DFT results

compound; method; result
FeAs₂(010) (Pnnm)/Ba₂ZnO₃(010) (C2/c) interface; r²SCAN+rVV10; "work of separation W_sep 0.480 J/m^2; shortest distance across the interface 3.42 Å; interfacial dipole energy 2.27 eV"
Sc₂Se₃(001) (Fddd)/NaI(100) (Fm-3m) heterojunction, lattice match 2; r²SCAN+rVV10 with HSE06 band edges; "hole barrier from Sc₂Se₃ into NaI 1.72 eV; electron barrier from NaI into Sc₂Se₃ -1.50 eV"
NiAl(110) on Al-ended LiAlO2(101) (γ-LiAlO2 structure); r²SCAN+rVV10 with HSE06 band edges; n-type Schottky barrier 2.81 eV
Ba₂ZnBi₂(010) (Ibam)/Rb₂SnCl₆(100) (Fm-3m) heterojunction; r²SCAN+rVV10 with HSE06 band edges; "hole barrier from Ba₂ZnBi₂ into Rb₂SnCl₆ 4.08 eV; electron barrier from Rb₂SnCl₆ into Ba₂ZnBi₂ 0.338 eV"
ScNiSb(100) (F-43m)/PbZrO₃(001) (Pbam) interface; r²SCAN+rVV10; "work of separation W_sep 1.92 J/m^2; shortest distance across the interface 1.86 Å; interfacial dipole energy 1.33 eV"
GaSb(100) (F-43m)/BaTiO₃(100) (Amm2) heterojunction; r²SCAN+rVV10 with HSE06 band edges; "hole barrier from GaSb into BaTiO₃ 3.63 eV; electron barrier from BaTiO₃ into GaSb 0.729 eV"
film of NiSi₂ on InP(001); DFT-r2SCAN; interface energy per unit area 0.992 J/m^2
Hf(0001) (P6₃/mmc)/Cr₃C₂(001) (Pnma) interface; r²SCAN+rVV10; "work of separation W_sep 4.63 J/m^2; shortest distance across the interface 2.40 Å; interfacial contact potential -0.134 eV"